Computed values

rutile GeO$_2$, Ni substituting for Ge (Ni$_{Ge}$), lowest-energy structure taken separately for each charge | DFT-r2SCAN (remark: the supercell may bias an open shell's anisotropy; not checked against measurements) | lowest principal value of the elastic dipole (positive if it expands the crystal) (charge -2, Fermi level at the valence band top): 5.7 eV | middle principal value of the elastic dipole (positive if it expands the crystal) (charge -2, Fermi level at the valence band top): 11.0 eV | highest principal value of the elastic dipole (positive if it expands the crystal) (charge -2, Fermi level at the valence band top): 12.9 eV
hydroxylated monoclinic ZrO2(-111), with 4.5 bridging OH per nm², tricarbonyl(trimethylenemethane)ruthenium adsorbed on a full inhibitor layer of 3-hexyne (bound by hexyne + H* → C6H11*; 3.0 per nm²), less one molecule per cell,, 1.33 nm² cell | transition-state theory on HSE06-D3(BJ)//r²SCAN+rVV10 (remark: not checked against measurements; the reference layer relaxed to a lower form; with estimated vibrations) | log10 of the rate constant of molecular desorption in s⁻¹ (150 °C): 12.0
ZrHfO$_4$ (space group Cmmm, No. 65), Au substituting for Hf (Au$_{Hf}$), chemical potentials referenced to the elemental phases | DFT-HSE06 (remark: a hybrid suits this metal reservoir poorly; not checked against measurements) | formation energy with Fermi level in mid gap: 11.86 eV | most stable charge with Fermi level in mid gap: -1 e | formation energy with Fermi level at valence band top (charge +1): 11.07 eV | formation energy with Fermi level at valence band top (charge -1): 14.52 eV | formation energy with Fermi level at valence band top (charge -2): 17.28 eV | formation energy with Fermi level at valence band top (charge -3): 20.72 eV
gas-phase dissociation InMe2(nPr)⁻ → InMe2⁻ + nPr | ωB97M-V//ωB97X-D3(BJ) (remark: not checked against measurements) | dissociation energy at 0 K: 1.56 eV